Relaxed structures from a DFT study of atomic Cl adsorbed on Co/Si-terminated CoSi(100) precovered with 3.4 CO per nm²

They can include metastable forms and reference structures, such as a clean host or a free molecule. Learned potentials proposed many of the starting structures, and made any amorphous part.

A slab (C4ClCo48O4Si48), relaxed in rev-vdW-DF2 with the first 48 atoms held:
105
Lattice="12.4992 0 0 -3.1248 9.3744 0 0 0 22.5" pbc="T T F"
Co 0 2.219 6
Co 6.25 2.219 6
Co 3.125 5.344 6
Co 9.374 5.344 6
Co 0 8.469 6
Co 6.25 8.469 6
Si 0.983 0 6.055
Si 7.232 0 6.055
Si 4.107 3.125 6.055
Si 10.357 3.125 6.055
Si 0.983 6.25 6.055
Si 7.232 6.25 6.055
Si 4.687 0.58 6.874
Si 10.937 0.58 6.874
Co 2.468 1.562 6.929
Co 8.718 1.562 6.929
Si 1.562 3.704 6.874
Si 7.812 3.704 6.874
Co -0.657 4.687 6.929
Co 5.593 4.687 6.929
Si -1.562 6.829 6.874
Si 4.687 6.829 6.874
Co 2.468 7.812 6.929
Co 8.718 7.812 6.929
Co 4.687 2.468 8.21
Co 10.937 2.468 8.21
Co 1.562 5.593 8.21
Co 7.812 5.593 8.21
Co -1.562 8.718 8.21
Co 4.687 8.718 8.21
Si 0.58 1.562 8.264
Si 6.829 1.562 8.264
Si 3.704 4.687 8.264
Si 9.954 4.687 8.264
Si 0.58 7.812 8.264
Si 6.829 7.812 8.264
Co 5.344 0 9.139
Co 11.594 0 9.139
Si 3.125 0.983 9.084
Si 9.374 0.983 9.084
Co 2.219 3.125 9.139
Co 8.469 3.125 9.139
Si 0 4.107 9.084
Si 6.25 4.107 9.084
Co -0.906 6.25 9.139
Co 5.344 6.25 9.139
Si 3.125 7.232 9.084
Si 9.374 7.232 9.084
Co 0.01 2.227 10.422
Co 6.262 2.217 10.427
Co 3.14 5.342 10.417
Co 9.388 5.331 10.413
Co 0.009 8.476 10.428
Co 6.267 8.48 10.422
Si 0.985 0.011 10.494
Si 7.232 0.003 10.496
Si 4.113 3.123 10.495
Si 10.36 3.126 10.5
Si 7.235 6.249 10.481
Si 0.989 6.252 10.479
Si 4.705 0.558 11.323
Si 10.949 0.562 11.304
Si 1.579 3.696 11.297
Si 7.829 3.689 11.294
Co -0.66 4.696 11.343
Co 5.593 4.692 11.336
Si -1.562 6.818 11.297
Si 4.708 6.814 11.288
Co 2.485 7.77 11.346
Co 8.727 7.779 11.29
Co 2.465 1.572 11.359
Co 8.714 1.562 11.366
Co 4.734 2.485 12.616
Co 10.987 2.463 12.617
Co 1.612 5.582 12.586
Co 7.864 5.574 12.59
Co -1.54 8.706 12.607
Co 4.713 8.68 12.588
Si 0.567 7.757 12.775
Si 0.611 1.509 12.892
Si 6.836 1.479 12.875
Si 3.721 4.643 12.87
Si 9.97 4.632 12.871
Si 6.85 7.766 12.856
Si 0.089 4.026 13.433
Si 6.333 4.016 13.424
Si 9.43 7.174 13.429
Co 8.45 9.294 13.412
Si 3.215 0.907 13.469
Si 9.467 0.877 13.471
Co 5.39 6.122 13.547
Si 3.242 7.121 13.514
Co 2.167 9.282 13.453
Co 2.237 3.023 13.565
Co 8.478 3.005 13.56
Co -0.882 6.112 13.556
C 8.563 3.118 15.311
C 2.355 3.157 15.312
C -0.813 6.251 15.307
C 5.553 6.263 15.286
Cl 2.548 7.94 15.444
O 5.667 6.368 16.43
O 8.627 3.224 16.459
O 2.44 3.276 16.457
O -0.767 6.352 16.455

A slab (C4ClCo48O4Si48), relaxed in rev-vdW-DF2 with the first 48 atoms held:
105
Lattice="12.4992 0 0 -3.1248 9.3744 0 0 0 22.5" pbc="T T F"
Co 0 2.219 6
Co 6.25 2.219 6
Co 3.125 5.344 6
Co 9.374 5.344 6
Co 0 8.469 6
Co 6.25 8.469 6
Si 0.983 0 6.055
Si 7.232 0 6.055
Si 4.107 3.125 6.055
Si 10.357 3.125 6.055
Si 0.983 6.25 6.055
Si 7.232 6.25 6.055
Si 4.687 0.58 6.874
Si 10.937 0.58 6.874
Co 2.468 1.562 6.929
Co 8.718 1.562 6.929
Si 1.562 3.704 6.874
Si 7.812 3.704 6.874
Co -0.657 4.687 6.929
Co 5.593 4.687 6.929
Si -1.562 6.829 6.874
Si 4.687 6.829 6.874
Co 2.468 7.812 6.929
Co 8.718 7.812 6.929
Co 4.687 2.468 8.21
Co 10.937 2.468 8.21
Co 1.562 5.593 8.21
Co 7.812 5.593 8.21
Co -1.562 8.718 8.21
Co 4.687 8.718 8.21
Si 0.58 1.562 8.264
Si 6.829 1.562 8.264
Si 3.704 4.687 8.264
Si 9.954 4.687 8.264
Si 0.58 7.812 8.264
Si 6.829 7.812 8.264
Co 5.344 0 9.139
Co 11.594 0 9.139
Si 3.125 0.983 9.084
Si 9.374 0.983 9.084
Co 2.219 3.125 9.139
Co 8.469 3.125 9.139
Si 0 4.107 9.084
Si 6.25 4.107 9.084
Co -0.906 6.25 9.139
Co 5.344 6.25 9.139
Si 3.125 7.232 9.084
Si 9.374 7.232 9.084
Co 0.012 2.214 10.414
Co 6.259 2.216 10.426
Co 3.138 5.343 10.42
Co 9.392 5.35 10.425
Co 0.012 8.472 10.426
Co 6.266 8.477 10.415
Si 0.985 0.011 10.495
Si 4.109 3.124 10.496
Si 10.36 3.126 10.485
Si 0.991 6.243 10.487
Si 7.239 6.26 10.488
Si 4.108 9.371 10.493
Si 4.705 0.558 11.321
Si 10.953 0.57 11.296
Co 8.708 1.568 11.346
Si 1.571 3.694 11.307
Si 7.827 3.691 11.292
Co -0.639 4.658 11.296
Co 5.587 4.69 11.338
Si -1.557 6.811 11.3
Si 4.71 6.811 11.29
Co 2.467 1.571 11.351
Co 2.491 7.77 11.352
Co 8.711 7.815 11.353
Co 4.731 2.483 12.616
Co 10.978 2.453 12.595
Co 1.611 5.585 12.607
Co 7.853 5.565 12.587
Co -1.531 8.724 12.601
Co 4.726 8.679 12.592
Si 0.574 7.77 12.774
Si 0.595 1.519 12.879
Si 6.834 1.482 12.86
Si 3.717 4.636 12.879
Si 9.979 4.636 12.855
Si 6.852 7.744 12.864
Si 9.439 0.878 13.428
Si 6.336 4.007 13.424
Si 0.062 4.062 13.44
Co -0.925 6.176 13.416
Si 3.216 0.909 13.466
Si 3.245 7.12 13.524
Si 9.473 7.144 13.466
Co 2.179 9.292 13.458
Co 2.229 3.007 13.566
Co 8.49 2.994 13.559
Co 5.39 6.112 13.558
Co 8.472 9.261 13.557
C 11.691 0.003 15.308
C 2.325 3.132 15.315
C 8.601 3.143 15.306
C 5.536 6.242 15.299
Cl 2.561 7.962 15.449
O 5.648 6.345 16.443
O 11.756 0.104 16.456
O 2.394 3.234 16.463
O 8.68 3.261 16.451

A slab (C4ClCo48O4Si48), relaxed in rev-vdW-DF2 with the first 48 atoms held:
105
Lattice="12.4992 0 0 -3.1248 9.3744 0 0 0 22.5" pbc="T T F"
Co 0 2.219 6
Co 6.25 2.219 6
Co 3.125 5.344 6
Co 9.374 5.344 6
Co 0 8.469 6
Co 6.25 8.469 6
Si 0.983 0 6.055
Si 7.232 0 6.055
Si 4.107 3.125 6.055
Si 10.357 3.125 6.055
Si 0.983 6.25 6.055
Si 7.232 6.25 6.055
Si 4.687 0.58 6.874
Si 10.937 0.58 6.874
Co 2.468 1.562 6.929
Co 8.718 1.562 6.929
Si 1.562 3.704 6.874
Si 7.812 3.704 6.874
Co -0.657 4.687 6.929
Co 5.593 4.687 6.929
Si -1.562 6.829 6.874
Si 4.687 6.829 6.874
Co 2.468 7.812 6.929
Co 8.718 7.812 6.929
Co 4.687 2.468 8.21
Co 10.937 2.468 8.21
Co 1.562 5.593 8.21
Co 7.812 5.593 8.21
Co -1.562 8.718 8.21
Co 4.687 8.718 8.21
Si 0.58 1.562 8.264
Si 6.829 1.562 8.264
Si 3.704 4.687 8.264
Si 9.954 4.687 8.264
Si 0.58 7.812 8.264
Si 6.829 7.812 8.264
Co 5.344 0 9.139
Co 11.594 0 9.139
Si 3.125 0.983 9.084
Si 9.374 0.983 9.084
Co 2.219 3.125 9.139
Co 8.469 3.125 9.139
Si 0 4.107 9.084
Si 6.25 4.107 9.084
Co -0.906 6.25 9.139
Co 5.344 6.25 9.139
Si 3.125 7.232 9.084
Si 9.374 7.232 9.084
Co 0.012 2.209 10.415
Co 6.263 2.219 10.411
Co 3.137 5.349 10.426
Co 9.391 5.356 10.432
Co 0.009 8.473 10.422
Co 6.262 8.469 10.423
Si 0.984 0.001 10.5
Si 4.112 3.126 10.478
Si 10.36 3.128 10.486
Si 0.987 6.257 10.501
Si 7.237 6.257 10.491
Si 4.11 9.371 10.49
Si 4.705 0.566 11.292
Si 10.951 0.564 11.295
Co 2.462 1.572 11.34
Co 8.712 1.567 11.334
Si 1.566 3.699 11.301
Si 7.827 3.692 11.3
Co -0.634 4.657 11.297
Co 5.606 4.664 11.32
Si -1.547 6.812 11.307
Si 4.696 6.796 11.327
Co 2.456 7.815 11.359
Co 8.714 7.811 11.368
Co 4.735 2.445 12.584
Co 10.982 2.449 12.593
Co 1.616 5.591 12.631
Co 7.846 5.57 12.604
Co -1.512 8.716 12.619
Co 4.714 8.689 12.593
Si 3.715 4.62 12.789
Si 0.59 1.513 12.871
Si 6.852 1.506 12.859
Si 9.98 4.634 12.863
Si 6.836 7.724 12.878
Si 0.608 7.76 12.902
Si 3.207 0.898 13.425
Si 9.441 0.874 13.421
Si 0.064 4.052 13.436
Co -0.926 6.17 13.418
Si 6.336 4.011 13.451
Co 5.351 6.086 13.497
Si 9.473 7.136 13.475
Si 3.194 7.16 13.546
Co 2.244 2.991 13.559
Co 8.504 2.985 13.552
Co 2.242 9.273 13.557
Co 8.472 9.256 13.558
C 11.683 0.003 15.309
C 5.45 0.054 15.302
C 2.34 3.136 15.31
C 8.629 3.14 15.295
Cl 4.22 6.518 15.472
O 5.513 0.181 16.448
O 8.719 3.254 16.441
O 11.748 0.113 16.456
O 2.407 3.237 16.457

A slab (C4ClCo48O4Si48), relaxed in rev-vdW-DF2 with the first 48 atoms held:
105
Lattice="12.4992 0 0 -3.1248 9.3744 0 0 0 22.5" pbc="T T F"
Co 0 2.219 6
Co 6.25 2.219 6
Co 3.125 5.344 6
Co 9.374 5.344 6
Co 0 8.469 6
Co 6.25 8.469 6
Si 0.983 0 6.055
Si 7.232 0 6.055
Si 4.107 3.125 6.055
Si 10.357 3.125 6.055
Si 0.983 6.25 6.055
Si 7.232 6.25 6.055
Si 4.687 0.58 6.874
Si 10.937 0.58 6.874
Co 2.468 1.562 6.929
Co 8.718 1.562 6.929
Si 1.562 3.704 6.874
Si 7.812 3.704 6.874
Co -0.657 4.687 6.929
Co 5.593 4.687 6.929
Si -1.562 6.829 6.874
Si 4.687 6.829 6.874
Co 2.468 7.812 6.929
Co 8.718 7.812 6.929
Co 4.687 2.468 8.21
Co 10.937 2.468 8.21
Co 1.562 5.593 8.21
Co 7.812 5.593 8.21
Co -1.562 8.718 8.21
Co 4.687 8.718 8.21
Si 0.58 1.562 8.264
Si 6.829 1.562 8.264
Si 3.704 4.687 8.264
Si 9.954 4.687 8.264
Si 0.58 7.812 8.264
Si 6.829 7.812 8.264
Co 5.344 0 9.139
Co 11.594 0 9.139
Si 3.125 0.983 9.084
Si 9.374 0.983 9.084
Co 2.219 3.125 9.139
Co 8.469 3.125 9.139
Si 0 4.107 9.084
Si 6.25 4.107 9.084
Co -0.906 6.25 9.139
Co 5.344 6.25 9.139
Si 3.125 7.232 9.084
Si 9.374 7.232 9.084
Co 0.012 2.224 10.426
Co 6.266 2.231 10.432
Co 3.137 5.344 10.423
Co 9.383 5.348 10.422
Co 0.013 8.469 10.411
Co 6.261 8.458 10.415
Si 0.987 0.001 10.477
Si 7.235 0.004 10.486
Si 4.112 3.132 10.491
Si 10.362 3.131 10.501
Si 0.985 6.246 10.49
Si 7.233 6.25 10.5
Si 4.702 0.567 11.3
Si 10.94 0.574 11.301
Co 2.481 1.539 11.32
Co 8.74 1.532 11.297
Si 1.571 3.671 11.327
Si 7.827 3.687 11.307
Si -1.545 6.816 11.291
Si 4.702 6.814 11.295
Co 2.462 7.817 11.333
Co 8.711 7.822 11.34
Co -0.669 4.69 11.359
Co 5.589 4.686 11.368
Co 4.721 2.445 12.605
Co 10.99 2.466 12.631
Co 1.589 5.564 12.593
Co 7.861 5.591 12.619
Co -1.515 8.695 12.584
Co 4.732 8.698 12.593
Si 0.59 1.495 12.79
Si 6.855 1.509 12.864
Si 3.71 4.599 12.878
Si 9.982 4.635 12.901
Si 0.602 7.755 12.859
Si 6.839 7.762 12.871
Si 9.438 0.926 13.436
Co 8.448 3.045 13.418
Si 3.19 7.123 13.42
Si 9.456 7.147 13.424
Si 3.211 0.886 13.45
Co 2.226 2.96 13.498
Si 0.069 4.035 13.546
Si 6.348 4.011 13.475
Co -0.884 6.148 13.557
Co 5.346 6.13 13.558
Co 2.254 9.233 13.552
Co 8.493 9.24 13.559
C 5.499 0.006 15.297
C 11.717 0.003 15.31
C -0.811 6.303 15.302
C 5.427 6.251 15.309
Cl 1.093 3.393 15.472
O 5.584 0.112 16.443
O -0.758 6.429 16.448
O 11.787 0.097 16.458
O 5.484 6.36 16.457

A slab (C4ClCo48O4Si48), relaxed in rev-vdW-DF2 with the first 48 atoms held:
105
Lattice="12.4992 0 0 -3.1248 9.3744 0 0 0 22.5" pbc="T T F"
Co 0 2.219 6
Co 6.25 2.219 6
Co 3.125 5.344 6
Co 9.374 5.344 6
Co 0 8.469 6
Co 6.25 8.469 6
Si 0.983 0 6.055
Si 7.232 0 6.055
Si 4.107 3.125 6.055
Si 10.357 3.125 6.055
Si 0.983 6.25 6.055
Si 7.232 6.25 6.055
Si 4.687 0.58 6.874
Si 10.937 0.58 6.874
Co 2.468 1.562 6.929
Co 8.718 1.562 6.929
Si 1.562 3.704 6.874
Si 7.812 3.704 6.874
Co -0.657 4.687 6.929
Co 5.593 4.687 6.929
Si -1.562 6.829 6.874
Si 4.687 6.829 6.874
Co 2.468 7.812 6.929
Co 8.718 7.812 6.929
Co 4.687 2.468 8.21
Co 10.937 2.468 8.21
Co 1.562 5.593 8.21
Co 7.812 5.593 8.21
Co -1.562 8.718 8.21
Co 4.687 8.718 8.21
Si 0.58 1.562 8.264
Si 6.829 1.562 8.264
Si 3.704 4.687 8.264
Si 9.954 4.687 8.264
Si 0.58 7.812 8.264
Si 6.829 7.812 8.264
Co 5.344 0 9.139
Co 11.594 0 9.139
Si 3.125 0.983 9.084
Si 9.374 0.983 9.084
Co 2.219 3.125 9.139
Co 8.469 3.125 9.139
Si 0 4.107 9.084
Si 6.25 4.107 9.084
Co -0.906 6.25 9.139
Co 5.344 6.25 9.139
Si 3.125 7.232 9.084
Si 9.374 7.232 9.084
Co 0.015 2.219 10.422
Co 6.26 2.22 10.421
Co 3.142 5.331 10.419
Co 9.392 5.348 10.417
Co 0.016 8.479 10.427
Co 6.256 8.469 10.431
Si 0.989 0.009 10.493
Si 7.234 0 10.493
Si 4.112 3.124 10.495
Si 10.364 3.13 10.49
Si 0.987 6.253 10.484
Si 7.236 6.251 10.483
Si 4.7 0.561 11.305
Si 10.953 0.564 11.294
Co 8.713 1.57 11.344
Si 1.575 3.69 11.294
Si 7.83 3.694 11.292
Co -0.66 4.694 11.34
Co 5.606 4.687 11.332
Si -1.545 6.819 11.295
Si 4.696 6.806 11.328
Co 2.483 7.779 11.298
Co 8.706 7.811 11.344
Co 2.468 1.565 11.366
Co 10.981 2.436 12.6
Co 4.732 2.469 12.615
Co 1.611 5.576 12.592
Co 7.865 5.57 12.594
Co -1.534 8.689 12.596
Co 4.716 8.716 12.615
Si 3.716 4.637 12.829
Si 6.822 7.722 12.837
Si 0.593 1.478 12.873
Si 6.851 1.514 12.879
Si 9.98 4.617 12.861
Si 0.602 7.763 12.869
Si 9.445 0.876 13.433
Si 0.074 4.016 13.428
Si 6.34 4.018 13.436
Si 9.448 7.124 13.431
Co 2.199 9.302 13.418
Si 3.223 0.889 13.477
Si 3.181 7.184 13.451
Co 2.218 3.007 13.558
Co 8.503 2.996 13.56
Co -0.885 6.123 13.559
Co 5.337 6.093 13.567
Co 8.471 9.222 13.57
C 2.335 3.144 15.312
C 8.605 3.146 15.309
C -0.752 6.285 15.305
C 8.555 9.345 15.324
Cl 5.426 6.366 15.722
O -0.661 6.408 16.448
O 11.749 0.077 16.47
O 2.407 3.254 16.457
O 8.691 3.267 16.453
